Simulation summary

Q: What does DD-r²SCAN give for a Sr-on-Hf substitution in monoclinic HfO2 (M_tot = 2 μ_B at q = +2, M_tot = 1 μ_B at q = +1, metastable state at q = +2) (remark: such values missed their lab check)?
A: The vertical emission energy if radiative (electron capture at charge +2) is 4.40 eV.

Task: estimate the HSE06//r²SCAN+rVV10 result for Ge(110), with one H on each top Ge atom (remark: a thin slab's edges, which may be those of its other face).
Answer: valence band maximum relative to the vacuum level -4.58 eV and conduction band minimum relative to the vacuum level -3.20 eV

Task: estimate the HSE06 on r²SCAN+rVV10 geometries result for Sc-doped polar orthorhombic Hf0.5Zr0.5O2 (Pca2₁) with Sc on 6.25% of cation sites and charge-compensating vacancies on 1.56% of O sites ((111) thin film, in-plane biaxial strain 0%, one Hf15Zr15Sc2O63 quasirandom supercell, homogeneous ferroelectric switching along the Pbcm path in which O²⁻ penetrates the cation planes).
Answer: calculated band gap (at the transition state) 4.9 eV

Task: estimate the HSE06 ΔSCF on r²SCAN geometries result for substitutional N in cubic diamond (C) (charge +1, atom: C with 3 C at 1.54 Å and 1 N at 1.56 Å, 1.6 Å from the defect) (remark: such values missed their lab check).
Answer: core-level C 1s binding-energy shift (relative to the perfect crystal) 2.26 eV